{"formula": "WRh₃", "sg": "P6₃/mmc, #194", "case": "tin at the tungsten position, 1 in 6", "xc": "vdW-DF-cx", "density of states within about 0.4 eV of the Fermi level [states/eV per atom]": 0.720}
{"formula": "Pt2Sn3", "sg": "P63/mmc", "case": "Ga substituting for Sn (10-fold site), 16.7% Ga", "xc": "HISS", "density of states within about 0.4 eV of the Fermi level [states/eV per atom]": 0.226}
{"formula": "Ca3Zn", "sg": "Cmcm", "case": "Hf substituting for Ca (6-fold site), 1 in 18", "xc": "DFT-PBEsol", "density of states within about 0.4 eV of the Fermi level [states/eV per atom]": 1.085}
{"formula": "NbMoCuAl₃", "sg": "P6₃mc, #186", "xc": "optB88-vdW", "density of states within about 0.4 eV of the Fermi level [states/eV per atom]": 0.377}